crystal	space group	experiment	theory	remark	calculated energy band gap [eV]
Al$_{4}$GaSb$_{5}$	Imm2	Al0.8Ga0.2Sb (alloy, F-43m): band gap = 1.49 eV (300 K, cast ingot, p-type 8.6e17 to 2.8e18 cm-3, optical)	HSE06	-	1.57
Al$_{4}$CdAs$_{4}$Se	R3m	-	HSE06	-	2.24
MnMgLa$_{2}$O$_{6}$	R$\bar{3}$	-	HSE06	-	4.07
Bi2S3	P21/c	Bi2S3 (orthorhombic, Pnma): band gap = 1.25 eV	HSE06	-	1.22
IrBa$_{2}$RbO$_{6}$	P2$_{1}$/c	-	r2SCAN	without spin-orbit coupling	0.00
TiMgN$_{2}$	R$\bar{3}$m	-	HSE06	-	1.31
SnSiO4	I-4	-	HSE06	-	5.16
defect chalcopyrite cadmium gallium telluride	I$\bar{4}$	-	HSEsol	-	1.95